Computed values

[PBEsol] CsBr2Cl (space group P4/mmm) (remark: doubtful): electron effective mass = 0.25 m_0
[PBE] O15 Pb5 Sn2 Zr3 (space group R3m): electron effective mass = 0.67 m_0
[rev-vdW-DF2] tin(II) bromide (space group Pnma), -2.4% isotropic strain within the (001) plane: electron effective mass = 0.54 m_0
[LDA] potassium hexabromoplatinate(IV) (space group Fm-3m), external pressure of 2 GPa: electron effective mass = 0.30 m_0
[GFN1-xTB (tight binding)] C5 Si4 Ti1 (space group R3m), external pressure of 4 GPa: electron effective mass = 2.20 m_0
[r²SCAN] ordered Mg0.125Zn0.875S0.75Se0.25 (space group P3m1), -3% isotropic strain within the (0001) plane: electron effective mass = 0.19 m_0
[r²SCAN] Nb1 O6 Pb2 Sc1 (space group P4/mmm) (remark: doubtful): electron effective mass = 0.47 m_0
[PBE] Mg4CdZnAs4 (space group Pm), -1.5% biaxial strain in the (100) plane, other dimensions held: electron effective mass = 0.21 m_0
[GFN1-xTB (tight binding)] ordered W0.25Mo0.75Se2 (space group Pmm2), sheared by +3.6% between the [100] and [010] axes (remark: doubtful): electron effective mass = 1.11 m_0
[r²SCAN] hexagonal lithium zinc antimonide (space group P63mc), external pressure of 6 GPa: electron effective mass = 0.32 m_0
[PBEsol] N8 Pb3 Si3 (space group R3) (remark: doubtful: the gap is so narrow that the bands may be inverted): electron effective mass = 0.13 m_0
[PBEsol] Hf1 O8 Si1 Zn4 (space group I-4): electron effective mass = 0.33 m_0